DFT results

At the revPBE level, Vac_Se⁰ (site 2 of 3) in a sheet of Mo₃SSe₃Te₂ (27 atoms per supercell) (remark: doubtful) shows an ionization energy of 5.03 eV. At the PBEsol level, mercury zinc tin selenide (HgZnSnSe₄) (space group I4̄, No. 82) shows a formation energy per atom of -0.38 eV atom⁻¹. According to PBEsol, the (11-20) surface of hcp Y (space group P63/mmc) (7.2 Å film) has a surface energy of 1.09 J/m2. According to PBEsol+D3, a (112̄0) slab of gallium aluminum antimonide (GaAlSb₂) (space group R3m, No. 160) (film thickness 8.8 Å) (remark: doubtful: it includes the strain energy of another functional's geometry) has a surface energy of 0.75 J/m2.